| compound | system | functional | remark | electron affinity [eV] |
|---|---|---|---|---|
| antimony trisulfide | nanosheet, +2.4% biaxial strain in its plane | HSE06@PBE | - | 4.4 |
| SnGeSb4Se8 | sheet | HSE03 | - | 4.7 |
| Si4Ge2As3P3 | nanosheet | HSE06@PBE | doubtful | 3.5 |
| Sc2PCl2I | nanosheet, +3% biaxial strain in its plane | PBEsol | - | 3.7 |